First-principles data

crystal; symmetry; theory; ω_p [eV]; Fermi-surface rms average of v_F [×10⁵ m/s]; bulk resistivity × electron mean free path [×10⁻¹⁶ Ω m²]; ω_p,min [eV]; max. plasma freq. [eV]; ρ_0λ along the best axis [×10⁻¹⁶ Ω m²]
tetragonal In6PdBa; #123; r2SCAN; 5.11; 9.42; 18.2; 3.40; 5.79; 14.3
tetragonal PdCo2Mg2Sc5; #127; r2SCAN; 2.25; 2.39; 25.9; 1.99; 2.69; 20.6